Within GGA-PBEsol, the titanium–vacancy complex (Ti(Nb)–V(Nb)) in Nb (lowest-energy state along the hop path) (remark: a rival form or path lies close; this method missed its lab check) is found to have a lowest principal value of the elastic dipole (positive if it expands the crystal) of -11.9 eV, a middle principal value of the elastic dipole (positive if it expands the crystal) of -8.9 eV and a highest principal value of the elastic dipole (positive if it expands the crystal) of -8.9 eV. HF2⁻ attack on a SiF3-N(CH3)SiH3 cluster representing SiCN with Si–N bond rupture in aqueous medium (3 additional explicit H₂O, etchant at 1 mol L⁻¹, associative reaction path) was studied in ωB97M-V/C-PCM//B3LYP-D4 (remark: this method missed its lab check), where its Gibbs energy of the third intermediate relative to the separated reactants (adduct, 25 °C) equals -59.0 kJ/mol, its Gibbs energy of the fourth transition state relative to the separated reactants (Si-N breaks and H transfer, 25 °C) equals -32.5 kJ/mol and its Gibbs energy of the product complex relative to the separated reactants (25 °C) equals -59.5 kJ/mol. the encounter complex in the gas-phase protolytic reaction of BBr3 with CH3SH yielding BBr2SCH3 and HBr (in the singlet electronic state) was studied in ωB97X-D3(BJ), where its H-Br distance (bond that the reaction forms) equals 3.14 Å and its H-Br Mayer bond order (bond that the reaction forms) equals 0.00. HCl* → Cl* + H* on Cl-precovered Rh(211) (5.6 Cl atoms/nm²) (slab area 1.07 × 10⁻¹⁴ cm² per cell) was studied in harmonic transition-state theory on r2SCAN+rVV10//rev-vdW-DF2 (remark: the same calculation in rev-vdW-DF2 missed its lab check on clean surfaces' barriers; any barrier to entering the layer is left out; the slab's lower magnetic state isn't used), where its log10 of the reaction probability per collision from the gas (300 °C, if the layer doesn't block it) equals 0.0. the (110) face of tantalum with one iridium atom incorporated substitutionally in its first atomic layer was studied in RPBE on rescaled rev-vdW-DF2 geometries (remark: the same calculation in rev-vdW-DF2 missed its lab check on pure metals), where its substitution energy (Ir taken from solid Ir, Ta returned to solid Ta) equals -1.73 eV and its segregation energy (from the like site 4.6 Å deep, negative if this site is favored) equals 0.11 eV. the aqueous oxidation of the Si-Si bond of Si(SiH3)3-SiH3 (a cluster model of silicon) by H2O2 with HF (3 further explicit waters, etchant at 1 mol/L, its parts already together, an alternative to the lowest path found, one-step oxidation) was studied in ωB97M-V/SMD//B3LYP-D4 (remark: this method missed its lab check), where its Gibbs energy barrier at 25 °C (largest rise from the reactants or any minimum reached first) equals 122.0 kJ/mol. Ru(CO)5* + O* -> Ru(CO)4* + CO2* on Ru (0001) was studied in r2SCAN+rVV10//rev-vdW-DF2 (remark: the same calculation in rev-vdW-DF2 missed its lab check; a ligand is bound by another atom than usual; the barrier may be far too high, as the path may not begin at the reactant's lowest pose; the path's real top is probably higher; only an estimate, as no saddle converged), where its activation barrier from the separately adsorbed reactants equals 1.69 eV. gaseous AsClBr2 (name: dibromochloroarsine) was studied in binary-encounter-Bethe (BEB) theory on G0W0 levels//ωB97X-D3(BJ) (remark: this method missed its lab check), where its peak total electron-impact ionization cross section equals 15.8 Å². An O atom (bonded to 1 In and 2 Ga at 1.84 to 2.05 Å) in amorphous mixed oxide of indium, gallium and zinc in the atomic proportions 2:1:2 (pristine, quenched model 6) was studied in LAK on r2SCAN geometries (remark: such values missed their lab check; a learned potential made the glass; the sign means little, as η is near 1), where its quadrupole coupling C_Q of ¹⁷O equals -3.94 MHz. Within LAK on r2SCAN geometries, an H atom (of a hydroxyl; nearest O at 1.000 and 2.70 Å; its O has Zn at 2.03 Å (which has 4 O), In at 2.17 Å (6 O), In at 2.40 Å (6 O); H at 1.49 Å) at two interstitial H from a split H2 (charge 0; as one H on metal and a hydroxyl; the metals nearest to either H are Zn at 1.6 Å, Zn at 2.4 Å, In at 2.5 Å, Zn at 2.6 Å and In at 2.7 Å) in amorphous In-Zn-O with In:Zn = 2:1 (remark: such values missed their lab check, which had only other elements; a learned potential made the glass) is found to have a quadrupole coupling C_Q of ²H of 0.199 MHz and a field-gradient asymmetry η of 0.04. the dissociation of adsorbed CH3CH(CH3)OH into adsorbed CH3CH(CH3)O and H on CO-precovered Ir(111) (7.8 CO per nm²) (slab area 1.03 × 10⁻¹⁴ cm² per cell) was studied in harmonic transition-state theory on RPBE//rev-vdW-DF2 (remark: the layer rearranges into a higher form than its reference, and a lower one may exist; may be too fast, as any rise to the separated fragments isn't counted; the reactant is unbound in this method, so this means little), where its log10 of the forward rate constant in s⁻¹ (200 °C) equals 3.8, its log10 of the forward rate constant in s⁻¹ (300 °C) equals 5.3 and its log10 of the forward rate constant in s⁻¹ (400 °C) equals 6.4. Within PBE0-D3(BJ)//ωB97X-D3(BJ), the gas-phase reaction Rh(CH3O)F5 + CH3OH → Rh(CH3O)2F4 + HF (remark: the same calculation in ωB97M-V missed its lab check on activation energies; spin-contaminated; a ground state's spin is unsure) is found to have an activation enthalpy at 298 K (from separated reactants, doublet path) of 64.3 kJ/mol. a single Pb atom adsorbed on Au(111) was studied in r2SCAN+rVV10 (remark: this method missed its lab check on metal adatoms), where its adsorption energy from the free atom (negative if bound) equals -3.487 eV. Within LAK on r2SCAN geometries, an O atom (bonded to 1 In and 3 Zn at 1.93 to 2.22 Å) in amorphous In-Zn-O with In:Zn = 1:2 (pristine, quenched model 3) (remark: such values missed their lab check; a learned potential made the glass) is found to have a quadrupole coupling C_Q of ¹⁷O of -1.61 MHz. Within DD-r2SCAN, Sb on La's site in hexagonal La2O3 [P-3m1] (net spin 1 μB at charge -1 and 0 μB at charge -2, in a metastable form at charge -2) (remark: one charge is never the lowest (negative U); the host also self-traps holes; such values missed their lab check) is found to have an emission width at 0 K (hole capture at charge -2) of 0.45 eV. H_i in a-In-Al-Zn-O (In:Al:Zn = 3:1:2) (charge state -1, H bonded to In (1.83 Å) and Zn (1.92 Å), closest O 2.67 Å away from H) was studied in r²SCAN (remark: a learned potential made the glass; this method's wavenumbers just missed their lab check), where its highest harmonic wavenumber of H equals 1402 cm-1 and its Bader charge of H equals -0.44 e. Within GGA-PBEsol, the band of the bend of SiH bonded to Ge and two Si (2 modes per cell) at the reacting site after the step GeH4(g) → GeH3* + H* (at two bonded surface atoms (bare Ge and bare Ge)) on otherwise H-covered Si(110) (1.3 nm² cell) (remark: not checked against measurements; the product may have lower forms; rough, from few k-points) is found to have an infrared intensity (per cell, summed over both in-plane directions) of 540 km/mol. Within r²SCAN, the Cu-for-Si substitution at the coincidence interface of O-terminated α-quartz SiO2(0001) on tetragonal MoSi2(110) (1 solute per 1.59 nm², 9:7 surface unit cell match, twist angle 19°, SiO2 strain 4.4% and 4%) (remark: not checked against measurements; an idealized interface, with no sites tried inside the SiO2; the partner has distorted) is found to have a segregation energy from a substitutional site in bulk MoSi2 (negative if bound) (most stable site) of -0.65 eV. O_i point defect near the interface of a-Al2O3 on a-InGaZnO4 (amorphous InGaZnO4 layer, 4.4 Å away from interface 1, bonded to 2 oxygen when the charge is +2, and to 2 gallium and 1 zinc when it is -2, Fermi level at the top of the valence band of amorphous InGaZnO4, with respect to O2 molecules) was studied in HSE (remark: one site in one model; includes a wider rearrangement of the stack; the defect moves or rebonds away from this site; not converged with the cell's size; not checked against measurements), where its formation energy (charge -2) equals 4.11 eV. Hf on Si's site next to interstitial O in beta-Si3N4 [P63/m] (net spin 1 μB at charge -1 and 0 μB at charge -2, in a metastable form at charge -2) was studied in HSE (remark: one charge is never the lowest (negative U)), where its transition level above valence band (-1/-2) equals 2.31 eV and its transition level below conduction band (-1/-2) equals 3.46 eV. antipolar orthorhombic (Pbca) HfO2 with Sr on 3.12% of cation sites, compensating vacancies on 1.56% and uncompensated vacancies on 1.56% of O sites (stress-free, Hf31SrO62 SQS supercell, one configuration) was studied in r²SCAN (remark: not checked against measurements), where its shortest edge of the pseudocubic cell equals 5.012 Å, its middle edge of the pseudocubic cell equals 5.088 Å and its longest edge of the pseudocubic cell equals 5.244 Å. gaseous CuF(hfac) (name: fluoro(hexafluoroacetylacetonato)copper) was studied in B2GP-PLYP-D3(BJ)//ωB97X-D3(BJ) (remark: not checked against measurements), where its vertical ionization energy equals 10.74 eV and its adiabatic electron affinity equals 3.70 eV. Within HSE, the fluorine–magnesium complex (F(O)–Mg(Ti)) in anatase TiO2 (charge 0, spin 1/2, about C2v symmetry, nucleus: Mg with 5 O at 2.03 to 2.17 Å and 1 F at 2.08 Å, part of the defect, 2.17 Å from the atom with the most spin) (remark: this charge is never the stable one) is found to have a quadrupole coupling eQVzz/h of ²⁵Mg of 7.00 MHz, a field-gradient asymmetry η of 0.04, a net spin on the atom (in its Voronoi cell) of -0.002 electrons, a net s spin on the atom (in its PAW sphere) of -0.001 electrons and a net p spin on the atom (in its PAW sphere) of -0.001 electrons. The band of the symmetric Si-C stretch of CH3 bonded to Si (one mode per cell) at the reacting site before the step O-H* + O-SiMe2(NMe2)* → (O)2SiMe2* + HNMe2 (earlier: SiMe2(NMe2)2 binds at O-H and loses NMe2 as HNMe2) on OH-terminated amorphous SiO2 (4.1 OH nm⁻²) (computational cell 1.5 nm² in area) was studied in rev-vdW-DF2 (remark: not checked against measurements; one small patch, and a learned potential made the glass; less sure, as it couples to atoms that were held), where its infrared intensity (per cell, field normal to the surface) equals 5.2 km/mol. interstitial O in amorphous In-Zn oxide (In:Zn = 5:1) (at a site where it rests at charge 0 as a peroxide ion, with O bonded to Zn at 1.95 Å, In at 2.36 Å, and O bonded to Zn at 2.12 Å, In at 2.15 Å, Fermi level at the conduction band minimum, against ½O2) was studied in HISS (remark: a learned potential made the glass; not checked against measurements, and a related check on crystals missed; one site in one model; includes a lasting rearrangement of the glass), where its formation energy (charge -2) equals -1.18 eV. Within r²SCAN, an O atom (bonded to 3 Ga; 2.47 Å from the defect) at interstitial H (charge +1; as a hydroxyl; nearest metals Ga at 2.4 Å, In at 2.6 Å, Ga at 3.1 Å, Ga at 3.2 Å and In at 3.2 Å) in amorphous In-Ga-O with In:Ga = 1:2 (remark: not checked against measurements; a learned potential made the glass; includes a lasting rearrangement of the glass; without the cell's charged background, about 0.2 eV higher per unit of positive charge; with the core hole its sign may differ) is found to have an initial-state O 1s binding-energy shift (relative to its element's mean in the defect-free film) of -0.46 eV and an initial-state O 1s binding-energy shift (relative to the same atom without the defect) of -0.04 eV. Within HSE, the iron–germanium complex (Fe(Ga)–Ge(Ga)) in β-Ga2O3 (charge +1, spin 5/2, on the Ga site with 4 O at a mean 1.84 Å and the Ga site with 6 O at a mean 2.00 Å, about C1 symmetry, nucleus: O with 2 Ga at 1.84 to 1.93 Å and 1 Fe at 1.95 Å, 1.95 Å from the atom with the most spin) is found to have a principal ¹⁷O hyperfine value (smallest in size) of -9.48 MHz, a principal ¹⁷O hyperfine value (middle in size) of -12.0 MHz, a principal ¹⁷O hyperfine value (largest in size) of -17.9 MHz and a core-polarization part of the isotropic ¹⁷O hyperfine coupling of 3.54 MHz. Within r²SCAN, an O atom (bonded to 2 In and 1 Zn; 3.14 Å from the defect) at interstitial H (charge -1; as a hydroxyl; nearest metals Zn at 2.6 Å, Zn at 2.6 Å, In at 2.7 Å, In at 2.7 Å and Zn at 3.0 Å) in amorphous In-Zn-O with In:Zn = 1:1 (remark: such values missed their lab check; a learned potential made the glass; it may ionize in a larger cell; metals trap two of the electrons, and in HSE06 such forms are almost never as stable as charge +1; includes a lasting rearrangement of the glass) is found to have a quadrupole coupling C_Q of ¹⁷O of 5.31 MHz and a field-gradient asymmetry η of 0.29. Within r2SCAN with semicore states, an O atom (bonded to 2 In and 1 Ga at 1.86 to 2.11 Å) in amorphous In-Ga-O with In:Ga = 2:1 (pristine, quenched model 6) (remark: such values missed their lab check; a learned potential made the glass) is found to have a quadrupole coupling C_Q of ¹⁷O of 4.69 MHz. Si cluster model Si(SiH3)3-H undergoing Si-H oxidation by H2O2 in water (no further explicit waters, etchant at 1 mol/L, one-step oxidation) was studied in PBE0-D3(BJ)/SMD//B3LYP-D4 (remark: this method missed its lab check; a closed shell was kept, though an open one is lower; B3LYP-D4 and ωB97M-V disagree, so the saddle may be misplaced), where its Gibbs energy barrier at 25 °C (largest rise from the reactants or any minimum reached first) equals 141.9 kJ/mol and its log10 of the Eyring rate per bond in s⁻¹ (25 °C, 1 mol/L of etchant) equals -12.1. A free-standing 2.88 nm thick (001) film of Al3Hf [I4/mmm] (D022 structure, 13 atomic layers, both faces Al-terminated, 300 K, current along [010]) was studied in PBEsol on rescaled r2SCAN geometries (remark: not checked against measurements), where its ballistic conductance per width (Fermi level shifted by -0.2 eV) equals 16.0 G₀/nm, its ballistic conductance per width (Fermi level shifted by -0.1 eV) equals 15.6 G₀/nm, its ballistic conductance per width (Fermi level shifted by +0.1 eV) equals 15.7 G₀/nm and its ballistic conductance per width (Fermi level shifted by +0.2 eV) equals 15.3 G₀/nm. Si on Ge's site in free-standing monolayer GeSe (puckered) was studied in rev-vdW-DF2 (remark: not checked against measurements), where its formation energy when neutral (from diamond-structure Si and diamond-structure Ge) equals 0.54 eV.